First-principles data

zircon (ZrSiO₄), substitutional molybdenum on the zirconium site (Mo_Zr)
functional: r2SCAN
nearest-neighbour Mo–O distance, charge state +2: 1.99 angstrom
displacement of Mo from the lattice site in charge state +2: 0.01 angstrom
nearest-neighbour Mo–O distance, charge state -1: 2.11 angstrom
displacement of Mo from the lattice site in charge state -1: 0.31 angstrom